First-principles data

[MS-PBEl] (100)-oriented In6 P1 Sb5 surface (C2), 13.6 Å thick film (remark: doubtful: it includes the strain energy of another functional's geometry): specific surface energy = 0.36 J m⁻²
[WC] Cl6 Ge1 Tl1 V1 (P312), neutral Vac(Cl) defect, 27-site supercell: cell spin magnetic moment = 7 μB, largest atomic spin magnetic moment = 2.266 μB
[r2SCAN meta-GGA] Pb2CdSe2Te (P-3m1), neutral Pb vacancy, 24-atom cell, from the pure elements: energy of formation = 2.22 eV
[PET-OMat-S (machine-learned potential)] Ge2 Hf3 Si1 Ti3 (P-62m) (remark: without LO-TO splitting): highest phonon wavenumber at q = 0 (without LO–TO splitting) = 443 cm^-1
[PET-OMAD-S (machine-learned potential)] Ti3Ta3Si4 (C2), neutral Ti vacancy (site 2 of 2), 30-atom cell, from the pure elements: energy of formation = 3.63 eV
[DFT-LDA] IrN2 (P21/c), (010) surface, 4.9 Å film (remark: doubtful): WF = 6.00 eV
[r2SCAN+D4] Al2B3P4As (R3m), (11-20) surface, 5.2 Å film: specific surface energy = 1.16 J m⁻²
[B3LYP] Ca1 O2 Zn1 (P3₁21): theoretical largest energy gap near the Fermi level = 4.290 eV, theoretical occupied-unoccupied gap = 4.290 eV
[HSE06 hybrid DFT] GeSnSiC3 (P1): directionally averaged hole effective mass (harmonic mean) = 0.414 mₑ
[GGA-PBEsol] Mg1 N4 Nb2 Sc1 (P2/m), neutral Sc(Mg) defect, 32-site supercell, all Δμ = 0 relative to the elemental phases: energy of formation = -2.29 eV
[DD-r2SCANH] CsCuSe4 (P212121), neutral Cu vacancy, 48-atom cell (remark: doubtful): cell spin magnetic moment = 1 μB
[HISS] MgZrO3 (R-3), (11-20) surface, 10.7 Å film: IP = 7.96 eV
[PET-OMat-S (machine-learned potential)] D022 NbAl₃ (I4/mmm), La(Nb) defect, sublattice concentration 1/9: substitutional energy = 2.53 eV
[HSE06 hybrid DFT] 1T-TiSe₂, Ir(Ti) defect, sublattice concentration 1/9 (remark: doubtful: it includes the strain energy of another functional's geometry): substitutional energy = 2.84 eV
[HSE12] As2O3 (P21), sheet, 2 layers: conduction band minimum below the vacuum level = 1.65 eV
[GGA-PBEsol] Ca1 Mg5 Se6 (C2/m) (remark: without LO-TO splitting): highest phonon wavenumber at q = 0 (without LO–TO splitting) = 314 cm^-1
[r2SCAN meta-GGA] Mo1 Ta1 W6 (Cmmm), neutral V(Mo) defect, 32-site supercell, all Δμ = 0 relative to the elemental phases: energy of formation = 4.46 eV
[HSE06 hybrid DFT] Pt2 Ru1 Sc3 (P4/mmm): theoretical energy band gap = 0.00 eV
[rSCAN] Na3 P2 Sb1 Sr3 (P31m), S(P) defect, sublattice concentration 1/6: theoretical largest energy gap near the Fermi level = 1.318 eV, theoretical occupied-unoccupied gap = 0.000 eV
[HSE06 hybrid DFT] FeCu4S4 (I-42m), Co substituting for Fe, 1 in 4: electronic DOS in a window of about ±0.4 eV centered on the Fermi energy = 0.238 states/eV per atom, spin polarisation of the electronic states near the Fermi level = 59.84 %, cell spin magnetic moment = 17 μB, largest atomic spin magnetic moment = 3.608 μB
[HSEsol] In2 Sn1 Te1 (I-42d): theoretical occupied-unoccupied gap = 0.196 eV
[r2SCAN meta-GGA] Hf6 Ir5 Rh1 (P-1), neutral Hfᵢ defect, 24-site supercell, all Δμ = 0 relative to the elemental phases: energy of formation = 5.54 eV
[EAM (force field)] Ni3Al2 (Fdd2), (100) surface, 4.2 Å film: specific surface energy = 1.94 J m⁻²
[PET-OMAD-S (machine-learned potential)] Au1 Cu1 Pd4 Pt2 (I4/mmm): bulk elastic modulus = 209 GPa